Simulation summary

ZnInGaO4 (R3m), Gd on Zn's site, ordered model, charge +1, no free-carrier scattering, 1e20 defects/cm³, 300 K, relaxation-time approximation; PBEsol (partly with r2SCAN force constants) + T-matrix and Boltzmann transport (remark: the same calculation in r2SCAN missed its lab check on dopants that give free carriers; the defect's scattering is probably a little low; the real, disordered material conducts heat much less well); frequency up to which the spectral thermal conductivity integrates to 50% of κ_lat: 1.3 THz; phonon mean free path (MFP) at which cumulative κ reaches 50% of the total: 150 nm
monoclinic hafnium(IV) oxide (P2₁/c, No. 14), W–O defect pair (W_Hf–Oᵢ), charge -1, spin 1/2, about C1 symmetry, nucleus: O with 1 W at 2.01 Å, 2 Hf at 2.14 to 2.22 Å and 1 O at 2.26 Å, part of the defect, 2.01 Å from the atom with the most spin; HSE06; a_iso(¹⁷O): -3.50 MHz; anisotropic ¹⁷O hyperfine coupling constant b (A∥ = a + 2b): -6.76 MHz; electric quadrupole interaction constant eQV_zz/h of O-17: -3.66 MHz; asymmetry of the EFG tensor: 0.67; atomic spin population (Voronoi partitioning): 0.034 electrons; p-orbital spin population in the atom's PAW sphere: 0.014 electrons
wurtzite GaN (P63mc), K on Ga's site, charge 0, spin 1, about Cs symmetry, nucleus: Ga with 4 N at 1.92 to 1.96 Å, 1.96 Å from the atom with the most spin, mean of 2 alike; HSE06 (remark: the isotropic part lacks core polarization); ⁶⁹Ga A-tensor eigenvalue of least magnitude: -36.9 MHz; gallium-69 hyperfine parameter along the principal axis of second-strongest coupling: -39.5 MHz; largest-magnitude principal value of the ⁶⁹Ga hyperfine tensor: -42.1 MHz
gaseous Ta(NMe2)2, name: bis(dimethylamido)tantalum; binary-encounter-Bethe (BEB) theory on G0W0 levels//ωB97X-D3(BJ) (remark: not checked against measurements); σ_max (total electron-impact ionization): 25.1 Å²; electron energy E_max at peak ionization cross section: 66 eV
barium metastannate (Pm3̄m, No. 221), cubic perovskite, uniaxial tension along [100], lateral stresses relaxed; r²SCAN; Young's modulus E in the linear elastic regime: 249 GPa
OsAl (Pm3̄m, No. 221), free-standing 1.82 nm thick (111) film, conduction along [12̄1] at 300 K, 21 layers of atoms, each face ending in aluminum; RPBE on rescaled r2SCAN geometries (remark: not checked against measurements); G_ball/W (ΔEF = -0.2 eV): 20.8 G₀/nm; G_ball/W (ΔEF = -0.1 eV): 19.9 G₀/nm; G_ball/W (ΔEF = +0.1 eV): 18.5 G₀/nm; G_ball/W (ΔEF = +0.2 eV): 16.8 G₀/nm
amorphous oxide of Ga and Zn in the atomic ratio 1:5, Ga atom (neighbours O at 1.84, 1.84 and 1.85 Å; H at 1.67 Å; nearest metal Zn at 3.04 Å; 1.67 Å from the defect) at an O vacancy holding one H (charge +1; as H on metal; the missing O was bonded to 1 Ga and 2 Zn; nearest metals Ga at 1.7 Å, Zn at 1.9 Å, Zn at 2.1 Å, Ga at 3.2 Å and Zn at 3.2 Å); r²SCAN (remark: such values missed their lab check; a learned potential made the glass); quadrupole interaction constant C_Q of the ⁷¹Ga nucleus: 7.2 MHz; asymmetry ηQ of the quadrupole coupling tensor: 0.45
adsorbate-free Co (0001) facet, O atom (bonded to C, and to Co of the surface; one of 3 alike) of intact adsorbed W(CO)6, adsorbate coverage of 1.19 per nm²; r2SCAN+rVV10 (remark: at best metastable, as a reacted form is lower); d(O–C): 1.21 Å; length of the O-Co bond to the substrate: 2.18 Å; height relative to the topmost heavy atom of the surface before adsorption: 2.2 Å
Al4Sb3As (P-43m), In on Al's site, an ordered alloy; r2SCAN+rVV10; Q_Bader(In), q = 0: 0.59 e
amorphous Ga-Zn oxide (Ga:Zn = 2:1), O atom (bonded to 2 Ga and 1 Zn at 1.83 to 1.97 Å), defect-free, quenched sample 8; r²SCAN (remark: such values missed their lab check; a learned potential made the glass); ¹⁷O C_Q: 5.43 MHz; asymmetry ηQ of the quadrupole coupling tensor: 0.69
SiH3CH3 adsorbed on Si-terminated CoSi2(111) precovered with 5.4 Co per nm², 1.12 nm² cell; optB88-vdW//rev-vdW-DF2 (remark: the same calculation in rev-vdW-DF2 missed its lab check on clean surfaces; an adsorbed state may be short-lived; it may split as it lands; it binds differently on the clean surface); coverage-induced change in adsorption energy from the clean surface (positive if weaker): -1.41 eV
shorted capacitor of tetragonal (P42/nmc) Hf0.5Zr0.5O2 (100) between RuAl(110) electrodes, 8 cation planes thick, ordered alloy, clamped to the polar phase's lattice, pseudocubic indices, fourfold axis in the plane along the polar phase's long axis, CsCl-type RuAl strained to fit the film, abrupt single-domain model; TASK on r2SCAN+rVV10 geometries (remark: not checked against measurements); absolute value of the out-of-plane field Ez in the film: 0.1 MV/cm